Simulation summary

monoclinic LaNb₃O₆ in Cm, No. 8, gap: HSE06, wavelength: 589, thickness: 500 | r2SCAN with independent particles and HSE06's gap | spread of the onset of absorption between polarisations 0.16 eV | absorption coefficient at 589 nm 0.00 per μm | limiting solar efficiency of a film 500 nm thick 13.7 % | electronic permittivity by independent particles 7.70
orthorhombic F₈Fe₂Mn₃O₂ in Pbcn, No. 60 | r2SCAN+U | calculated least direct gap 2.33 eV